Simulation summary

With r²SCAN on HSE06 geometries, we obtain for a complex of a vacant gallium site and a silicon dopant on a gallium site in GaN (gallium nitride) (charge 0, spin 1, about C1 symmetry, nucleus: Ga with 4 N at 1.93 to 1.95 Å, 3.89 Å from the atom with the most spin) (remark: the ground state is unsure) a C_Q(⁶⁹Ga) of 8.89 MHz and an atomic spin population (Voronoi partitioning) of -0.003 electrons.
Calculations on a Pca2_1 ZrO₂ (001) slab in vacuum (8 cation layers) (polar axis c, with 2 × (O replaced by 2 F) on each face per 27 Å² cell, faces named by its polarization as cut) with HSE06 on r²SCAN+rVV10 geometries (remark: not checked against measurements; the film left that phase as it relaxed, and what it became depends on the search; the k-mesh can miss a band edge) yield an ionization potential (IP) on the positive-polarization side of 8.65 eV, an ionization energy of the negative polar surface of 8.64 eV, an EA (positive polar face) of 3.11 eV, a P− surface electron affinity of 3.10 eV and a calculated band-gap energy (counting any surface states) of 5.54 eV.
Calculations on CH₂F₂ on the (0001) face of low-quartz SiO₂ bearing 9.7 geminal silanol groups per nm² (coverage 0.70 per nm², intact) with r²SCAN+rVV10 yield a smallest interatomic distance between non-bonded adsorbate F and surface Si atoms of 3.21 Å, a largest Δd(C-F) on adsorption of 0.011 Å and a largest Δd(C-H) on adsorption of -0.002 Å.
Calculations on an O vacancy near the interface of Hf0.5Zr0.5O2/SiO2 on Si(001) (2.8 Å into the amorphous Hf0.5Zr0.5O2 from interface 3, the second interface of SiO2 with Hf0.5Zr0.5O2, at a site bonded to 1 Hf + 3 Zr) with HSE06 (remark: one site in one model; a metastable level; the defect moves or rebonds away from this site; a lower structure may be missing; this method missed its lab check) yield an energy of the +2/+1 charge transition level above the valence-band maximum of silicon of 1.09 eV, an E_c − E(+2/+1), Si of 0.04 eV, a thermodynamic transition level ε(+2/+1) relative to the valence band maximum of amorphous Hf₀.₅Zr₀.₅O₂ of 4.33 eV, a trap level (+2/+1) below E_C of a-Hf₀.₅Zr₀.₅O₂ of 0.97 eV, a thermodynamic transition level ε(+2/+1) relative to the valence band maximum of amorphous SiO₂ of 4.95 eV and a trap level (+2/+1) below E_C of a-SiO₂ of 2.53 eV.
Calculations on Au on Ir's site at the top of the slip by 1/6[11-2] on (111) in Ir (iridium) (Fm-3m) with RPBE on r²SCAN geometries (remark: not checked against measurements) yield a segregation energy at the site closest to the fault plane (negative = bound) of -0.303 eV.
With r²SCAN-D4//ωB97X-D3(BJ), we obtain for GeF₂⁺ formation from gas-phase GeF₂Cl (e⁻ + GeF₂Cl → GeF₂⁺ + Cl + 2e⁻) (remark: not checked against measurements) a thermochemical threshold at 0 K of 13.23 eV.
Calculations on PH₃ adsorbate on Mo₃Si(110), Si-terminated with rev-vdW-DF2 (remark: this method missed its lab check on binding energies) yield a harmonic free energy of adsorption at 10 Pa and 200 °C of -0.11 eV, a harmonic free energy of adsorption at 10 Pa and 300 °C of 0.13 eV and a harmonic free energy of adsorption at 10 Pa and 400 °C of 0.36 eV.
With r²SCAN+rVV10, we obtain for atomic Cl adsorbed on hydroxylated monoclinic HfO2(-111), with 2.3 terminal OH and 2.3 bridging OH per nm² (coverage 0.76 per nm²) (remark: not checked against measurements) an E_ads (negative for stable adsorption) of -1.39 eV and an E(adsorbate/surface) − E(surface) − ½E(Cl₂) of -0.08 eV.
Calculations on Rh₅Ti₃ (Pbam) (r2SCAN structure, axes c < a < b) with HSE06 yield a Sharvin conductance per unit area through the (111) plane of 0.380 ×10¹⁵ S/m².
Calculations on the reaction MoH2Cp2* → MoH2(Cp)* + (Cp)* on Mo(110) precovered with 4.6 NH per nm² (1.75 nm² cell) with harmonic transition-state theory on optB88-vdW//rev-vdW-DF2 (remark: the same calculation in rev-vdW-DF2 missed its lab check on clean surfaces' barriers; may be too fast, as any rise to the separated fragments isn't counted) yield a 200 °C forward rate constant, log10(k/s⁻¹) of 10.4, a 300 °C forward rate constant, log10(k/s⁻¹) of 10.9, a 400 °C forward rate constant, log10(k/s⁻¹) of 11.2 and a log10 of the reactive uptake coefficient at 300 °C, excluding site blocking by the layer of 0.0.
With r²SCAN on r²SCAN+rVV10 geometries, we obtain for reacted InMe3 (split into In (on N) and 3 × CH3 (on Si)) on clean (0001) surface of β-Si₃N₄ (coverage 0.67 per nm²) (remark: the surface is metastable, as it has a lower form; other products may be lower) a vacuum-level shift upon adsorption (vs. the adsorbate-free surface) of -0.54 eV.
Calculations on perovskite SrTiO3 with 1 La for Sr and 1 Al for Ti in 4 formula units (lowest arrangement found, (001) film at 0% biaxial strain, space group P1) with r²SCAN+rVV10 (remark: not checked against measurements; for one orientation of the dopants) yield a fractional contribution of oxygen to the valence band edge of 0.97 and a Ti character of the CBM of 0.96.
With ωB97M-V//ωB97X-D3(BJ), we obtain for the product complex of the gas-phase reaction MoCl5 + Si(NH2)4 → Mo(NH2)Cl4 + SiCl(NH2)3 (doublet; second reactant: a molecular model of an amino group; surface modeled: silicon nitride) (remark: not checked against measurements) an enthalpy relative to the separated reactants at 298 K of -143.1 kJ/mol.
With HSE06 + transition-state theory with a kT/h prefactor, we obtain for a dangling bond on a Si atom bound to one other Si and two O atoms in the vicinity of the SiO₂ interface on (110) Si₀.₇₅Ge₀.₂₅ pseudomorphic to Si (1.4 Å into the amorphous SiO2 from interface 1, total charge 0, reaction: Si• + HF → Si-F + H) (remark: one path at one site in one model; not checked against measurements) a log10(k_f/s⁻¹) with zero-point energy correction at 125 °C of 3.4, a log10(k_f/s⁻¹) with zero-point energy correction at 400 °C of 7.5, a log10 k_−1 (k_−1 in s⁻¹, reverse step, ZPE-corrected) at 125 °C of -11.1 and a log10 k_−1 (k_−1 in s⁻¹, reverse step, ZPE-corrected) at 400 °C of -1.0.
With HSE06, we obtain for a complex of a carbon dopant on an aluminum site and a carbon dopant on an aluminum site in alpha-alumina (in its lowest form at each charge) (remark: not checked against measurements) a P_min (q = +2, E_F at VBM), lowest principal value of the elastic dipole tensor P_ij (P > 0 for expansion) of -12.6 eV, a median eigenvalue of P_ij for q = +2 and E_F = E_v (positive = lattice expansion) of -5.5 eV and a highest elastic dipole principal value for the defect with charge +2, Fermi level at the top of the valence band (expansion positive) of 29.2 eV.
With PBEsol on HSE06 geometries, we obtain for a complex of a vacant zinc site and a silicon dopant on a zinc site in ZnO (zinc oxide) (charge +1, spin 1/2, about C1 symmetry, nucleus: O with 4 Zn at 1.96 to 1.99 Å, 3.01 Å from the atom with the most spin) a ¹⁷O hyperfine coupling (A_xx + A_yy + A_zz)/3 of -1.49 MHz, an anisotropic part b of the ¹⁷O hyperfine interaction (A∥ = a_iso + 2b) of -7.51 MHz, a ¹⁷O quadrupole coupling constant of -0.58 MHz and an atomic spin population (Voronoi partitioning) of 0.044 electrons.